First-principles data

## Ti$_{7}$Ga$_{2}$ [P$\bar{3}$m1, trigonal]
DFT-r2SCAN results
Im ε$_{inter}$ at ħω = 3 eV: 16
Im ε$_{inter}$ at ħω = 5 eV: 7.3

## rhenium(III) chloride [R$\bar{3}$m, rhombohedral]
r2SCAN+rVV10 results
band-gap shift per unit pressure: -175 meV/GPa
calculated volumetric deformation potential of the energy gap: 2.12 eV
calculated V(∂E$_{g}$^dir/∂V): 1.69 eV
bulk modulus under hydrostatic loading: 12.1 GPa